First-principles data

crystal & symmetry & functional & net spin moment [μ_B/atom] \\
\hline
FeTaTe3 & P21/m & r²SCAN+rVV10 & 0.00 \\
NbMoS4 & Cmm2 & r²SCAN+rVV10 & 0.00 \\
V2P4S13 & P-1 & r²SCAN+rVV10 & 0.00 \\
InMoF6 & C2/m & r²SCAN+U+rVV10 & 0.00 \\
CoSeO3·H2O & P2_1/c, monoclinic & r²SCAN+U+rVV10 & 0.00 \\
BaCdCoF$_6$ & P$\bar{3}$1c & r²SCAN+U & 0.33 \\
BiFeO$_4$ & I4$_1$md & r2SCAN & 0.00 \\
MgNi4O5(O2)2 & P2/c & r²SCAN+U & 0.57 \\